| compound | symmetry | functional | result |
|---|---|---|---|
| GdThPd2 | Amm2 | r2SCAN | local magnetic moment on Gd 7.13 Bohr magnetons; local magnetic moment on Th 0.04 Bohr magnetons |
| Cs2Li2US4 | C2/m | r2SCAN+rVV10 | local magnetic moment on U 1.91 Bohr magnetons |
| orthorhombic Al1 Fe1 Hf1 | No. 74 | r2SCAN | local magnetic moment on Hf -0.42 Bohr magnetons; local magnetic moment on Fe 2.31 Bohr magnetons; local magnetic moment on Al -0.04 Bohr magnetons |
| SrCa3Pu2N6 | C2/m | r2SCAN | local magnetic moment on Pu 2.90 Bohr magnetons |
| tetragonal Cu1 I1 O6 Sr2 | No. 87 | r2SCAN | local magnetic moment on Cu 0.11 Bohr magnetons |
| cubic Co1 Ir1 Ti2 | No. 225 | r2SCAN | local magnetic moment on Ti 0.05 Bohr magnetons; local magnetic moment on Co 1.63 Bohr magnetons; local magnetic moment on Ir 0.13 Bohr magnetons |
| triclinic VO(SO4)·6H2O | No. 2 | r2SCAN+U+rVV10 | local magnetic moment on V 0.73 Bohr magnetons |
| monoclinic La2 Li3 Pu1 Se6 | No. 12 | r2SCAN+rVV10 | local magnetic moment on Pu 4.81 Bohr magnetons |